{"compound": "Sr5Si2N6", "space_group": "C2/c", "method": "DFT (r2SCAN)", "incompressibility [GPa]": 90}
{"compound": "Ca(SH)2", "space_group": "Pnnm", "system": "(010) surface", "method": "DFT (r2SCAN)", "surface energy γ [J/m2]": 0.4}
{"compound": "Co3Ni13", "space_group": "Amm2", "method": "r2SCAN+DMFT at 600 K with a fixed double counting", "share of the density of states projected onto magnetic ions at the poorer gap edge in dynamical mean-field theory (0 if there is no gap or a wide band sets it) [%]": 0.00, "average long-lived magnetic moment of the Co atoms from DMFT [Bohr magnetons]": 0.99}
{"compound": "Th2NiSi2", "space_group": "C2/m", "method": "DFT (r2SCAN)", "density [g cm⁻³]": 9.20, "energy relative to competing phases [meV/atom]": 82, "E_coh per atom [eV atom⁻¹]": 5.91, "N(EF) [per eV per atom]": 0.41}
{"compound": "SiTe", "space_group": "Cmc2_1", "method": "AFQMC on cohesion (with the RPA's size correction)", "cohesive energy from auxiliary-field quantum Monte Carlo [eV atom⁻¹]": 3.619, "ratio of the correlation contribution to the total cohesive energy [%]": 50}
{"compound": "olivine Cd2GeO4", "measured": "density 6.4 g/cm³ (olivine, direct density measurement)", "method": "r2SCAN+rVV10", "density [g cm⁻³]": 6.31, "energy relative to competing phases [meV/atom]": -19, "E_coh per atom [eV atom⁻¹]": 4.20}
{"compound": "Sr3Fe2O5", "space_group": "Immm", "method": "G₀W₀@HSE06", "minimum direct quasiparticle gap within a single spin channel (G_0W_0, HSE06 starting point) [eV]": 2.41, "splitting between majority- and minority-spin conduction band edges in HSE06-based G0W0 [eV]": 0.00, "G0W0 quasiparticle band gap with an HSE06 starting point [eV]": 2.37, "valence band edge spin splitting (HSE06+G0W0) [eV]": 0.00}
{"compound": "Zr6ZnBi2", "space_group": "P-62m", "method": "the RPA on the bulk modulus (on r2SCAN's orbitals)", "B_RPA [GPa]": 110.5}
{"compound": "Cu2GaBS4", "space_group": "I-4", "method": "AFQMC on cohesion (against r2SCAN+rVV10)", "change in cohesive energy on going from DFT to auxiliary-field QMC [eV atom⁻¹]": -0.16}
{"compound": "TmCoSi2", "space_group": "Cmcm", "method": "DFT (r2SCAN)", "density [g cm⁻³]": 7.56, "energy relative to competing phases [meV/atom]": 6, "N(EF) [per eV per atom]": 0.42}
{"compound": "Tl2S3", "space_group": "Cmc21", "method": "r2SCAN+rVV10", "magnetization M [μ_B/atom]": 0.0}
{"compound": "YScO3", "space_group": "Pnma", "method": "hybrid DFT (HSE06)", "HSE06 Young's modulus [GPa]": 231, "shear elastic modulus [GPa]": 90, "bulk modulus [GPa]": 178}